Computed values

non-crystalline InGaZnO$_{4}$, O atom (bonded to 2 In, 1 Ga and 1 Zn; to 2 In and 1 Ga without the defect; 3.20 Å from the defect) at interstitial H (charge -1; as H on metal; nearest metals In at 1.8 Å, In at 1.9 Å, Ga at 3.1 Å, Ga at 3.2 Å and Zn at 3.4 Å)
functional: LAK on r2SCAN geometries
remark: such values missed their lab check; a learned potential made the glass; usually not the lowest form at this charge; includes a lasting rearrangement of the glass
NQCC C_Q for ¹⁷O: 4.72 MHz